hybrid DFT (HSE06) run on Ni4Co4Mn(100) (space group I4/mmm), 3.7 Å thick layer (remark: doubtful) finished: net moment = 1.70 μB/atom
LDA (VWN) run on Nb2TaGe2 (space group P4/mbm) finished: density of states within about 0.4 eV of the Fermi level = 0.561 states/eV per atom
DFT-PBEsol run on InCuPd2 (space group P3m1) finished: bulk modulus = 139 GPa
hybrid DFT (HSE06) run on Sc5Cu4Al (space group P4/mmm) finished: density of states within about 0.2 eV of the Fermi level = 0.521 states/eV per atom
LDA+SOC run on 1T-HfS2 (space group P-3m1), Ru substituting for Hf, 1 in 9 finished: net spin moment of the cell = 1.948 μB, largest spin moment on one atom = 1.072 μB, largest orbital moment on one atom, in size = 0.100 μB
DFT (r2SCAN) run on VNb2HfO8 (space group Cmmm), P_O (next to 1 Hf and 2 Nb), 1 out of 16 finished: density of states within about 0.4 eV of the Fermi level = 0.211 states/eV per atom, spin polarisation near the Fermi level = 78.47 %, net spin moment of the cell = 5 μB, largest spin moment on one atom = 1.897 μB
DFT (LDA) run on MnCo5 (space group P4/mmm), (101) surface, 7.1 Å film (remark: doubtful) finished: calculated band gap = 0.00 eV
HSEsol run on Ga2InAlO6 (space group P3_1) finished: calculated band gap = 3.97 eV